First-principles data

Within LAK on r2SCAN geometries, a Ga atom (bonded to 4 O at 1.80 to 1.92 Å) in InGaZnO₄ with an amorphous structure (quenched sample no. 2, free of defects) (remark: such values missed their lab check; a learned potential made the glass) is found to have a ⁷¹Ga NMR quadrupolar coupling parameter C_Q of 20.9 MHz.
A Ga atom (bonded to 4 O; 3.18 Å from the defect) at interstitial H (charge -1; as H on metal; nearest metals Ga at 1.6 Å, Zn at 1.8 Å, Ga at 2.9 Å, Ga at 3.2 Å and Zn at 3.2 Å) in amorphous Ga-Zn-O with Ga:Zn = 2:1 was studied in HSE06 on r2SCAN geometries (remark: such values missed their lab check; a learned potential made the glass; usually not the lowest form at this charge; includes a lasting rearrangement of the glass), where its ⁷¹Ga NMR quadrupolar coupling parameter C_Q equals 15.9 MHz.
A Ga atom (bonded to 5 O at 1.90 to 2.00 Å) in amorphous In-Ga-Zn oxide (In:Ga:Zn = 4:1:1) (defect-free, quenched sample 3) was studied in r2SCAN with semicore states (remark: such values missed their lab check; a learned potential made the glass), where its ⁷¹Ga NMR quadrupolar coupling parameter C_Q equals 12.3 MHz.
A Ga atom (bonded to 5 O; 2.46 Å from the defect) at interstitial H (charge -1; as a hydroxyl; nearest metals Ga at 2.4 Å, Ga at 2.5 Å, Ga at 2.5 Å, Ga at 2.6 Å and Ga at 2.7 Å) in amorphous Ga2O3 was studied in LAK on r2SCAN geometries (remark: such values missed their lab check; a learned potential made the glass; metals trap two of the electrons, and in HSE06 such forms are almost never as stable as charge +1; includes a lasting rearrangement of the glass), where its ⁷¹Ga NMR quadrupolar coupling parameter C_Q equals -12.8 MHz.
Within r2SCAN with semicore states, a Ga atom (bonded to 4 O at 1.83 to 1.89 Å) in amorphous In-Ga-Zn oxide (In:Ga:Zn = 1:2:1) (defect-free, quenched sample 3) (remark: such values missed their lab check; a learned potential made the glass) is found to have a ⁷¹Ga NMR quadrupolar coupling parameter C_Q of 20.9 MHz.
A Ga atom (bonded to 4 O; 3.62 Å from the defect) at interstitial H (charge -1; as a hydroxyl; nearest metals Zn at 2.4 Å, In at 2.7 Å, Ga at 2.7 Å, Zn at 2.7 Å and In at 2.8 Å) in amorphous In-Ga-Zn oxide (In:Ga:Zn = 1:3:2) was studied in LAK on r2SCAN geometries (remark: such values missed their lab check; a learned potential made the glass; metals trap two of the electrons, and in HSE06 such forms are almost never as stable as charge +1; includes a lasting rearrangement of the glass), where its ⁷¹Ga NMR quadrupolar coupling parameter C_Q equals 10.2 MHz.
Within LAK on r2SCAN geometries, a Ga atom (bonded to 4 O; 3.40 Å from the defect) at an O vacancy (charge 0; the missing O was bonded to 4 In; nearest metals In at 1.7 Å, In at 2.1 Å, In at 2.2 Å, In at 2.4 Å and Ga at 3.4 Å) in amorphous 3:1:2 indium-gallium-zinc oxide (remark: such values missed their lab check; a learned potential made the glass; includes a lasting rearrangement of the glass; the sign means little, as η is near 1) is found to have a ⁷¹Ga NMR quadrupolar coupling parameter C_Q of 16.0 MHz.
Within HSE06 on r2SCAN geometries, a Ga atom (bonded to 4 O and 1 H; to 4 O without the defect; 1.73 Å from the defect) at an O vacancy holding one H (charge -1; as H on metal; the missing O was bonded to 1 In, 1 Ga and 2 Zn; nearest metals Zn at 2.1 Å, In at 2.3 Å, Zn at 2.3 Å, Ga at 2.5 Å and Ga at 3.4 Å) in amorphous 1:1:2 indium-gallium-zinc oxide (remark: such values missed their lab check; a learned potential made the glass; metals trap two of the electrons, and in HSE06 such forms are almost never as stable as charge +1; includes a lasting rearrangement of the glass) is found to have a ⁷¹Ga NMR quadrupolar coupling parameter C_Q of 23.8 MHz.
A Ga atom (bonded to 4 O; 3.90 Å from the defect) at interstitial H (charge -1; as H on metal; nearest metals Ga at 1.7 Å, Zn at 1.8 Å, Zn at 2.7 Å, Ga at 3.0 Å and Ga at 3.1 Å) in amorphous 2:2:1 indium-gallium-zinc oxide was studied in LAK on r2SCAN geometries (remark: such values missed their lab check; a learned potential made the glass; usually not the lowest form at this charge), where its ⁷¹Ga NMR quadrupolar coupling parameter C_Q equals 30.7 MHz.
A Ga atom (bonded to 4 O; 2.97 Å from the defect) at an O vacancy holding one H (charge +1; as H on metal; the missing O was bonded to 1 In, 1 Ga and 1 Zn; nearest metals Zn at 1.7 Å, In at 2.1 Å, Ga at 2.5 Å, Ga at 3.0 Å and Zn at 3.6 Å) in amorphous 2:1:1 indium-gallium-zinc oxide was studied in LAK on r2SCAN geometries (remark: such values missed their lab check; a learned potential made the glass; includes a lasting rearrangement of the glass), where its ⁷¹Ga NMR quadrupolar coupling parameter C_Q equals 30.1 MHz.
Within LAK on r2SCAN geometries, a Ga atom (bonded to 4 O; to 5 O without the defect; 2.32 Å from the defect) at an O vacancy (charge +2; the missing O was bonded to 1 In and 3 Ga; nearest metals In at 2.0 Å, Ga at 2.3 Å, Ga at 2.5 Å, Ga at 2.6 Å and Ga at 2.9 Å) in amorphous In-Ga oxide (In:Ga = 1:1) (remark: such values missed their lab check; a learned potential made the glass) is found to have a ⁷¹Ga NMR quadrupolar coupling parameter C_Q of -11.4 MHz.
A Ga atom (neighbours O at 1.86, 1.90, 1.92, 2.03 and 2.05 Å; nearest metal Zn at 2.70 Å; 3.94 Å from the defect) at interstitial H (charge +1; as a hydroxyl; nearest metals Zn at 2.5 Å, In at 2.7 Å, In at 2.7 Å, In at 2.7 Å and Zn at 2.9 Å) in amorphous 2:1:3 indium-gallium-zinc oxide was studied in LAK on r2SCAN geometries (remark: such values missed their lab check; a learned potential made the glass; includes a lasting rearrangement of the glass), where its ⁷¹Ga NMR quadrupolar coupling parameter C_Q equals -26.4 MHz and its EFG tensor asymmetry equals 0.45.
A Ga atom (bonded to 4 O; 2.91 Å from the defect) at an O vacancy holding one H (charge +1; as H on metal; the missing O was bonded to 2 In and 1 Zn; nearest metals In at 1.9 Å, Zn at 2.3 Å, In at 2.6 Å, Ga at 2.9 Å and Ga at 3.3 Å) in amorphous 3:2:1 indium-gallium-zinc oxide was studied in r2SCAN (remark: such values missed their lab check; a learned potential made the glass; includes a lasting rearrangement of the glass), where its ⁷¹Ga NMR quadrupolar coupling parameter C_Q equals -17.8 MHz and its EFG tensor asymmetry equals 0.67.
Within r2SCAN, a Ga atom (neighbours O at 1.84, 1.88 and 1.93 Å; H at 1.59 Å; nearest metal Zn at 3.02 Å; 1.59 Å from the defect) at interstitial H (charge -1; as H on metal; nearest metals Ga at 1.6 Å, In at 2.2 Å, Zn at 2.5 Å, In at 3.4 Å and Ga at 3.5 Å) in amorphous 1:1:4 indium-gallium-zinc oxide (remark: such values missed their lab check; a learned potential made the glass; usually not the lowest form at this charge; includes a lasting rearrangement of the glass) is found to have a ⁷¹Ga NMR quadrupolar coupling parameter C_Q of 29.0 MHz and an EFG tensor asymmetry of 0.66.